Simulation summary

Q: What does TASK give for BaCuGa₃ intermetallic (space group I4mm)?
A: The DOS near EF (about ±0.2 eV) is 0.351 states/eV per atom.

Q: What does r2SCAN+SOC give for titanium indium nitride (Ti₆In₂N) (space group P-3m1)?
A: The DOS near EF (about ±0.2 eV) is 1.079 states/eV per atom.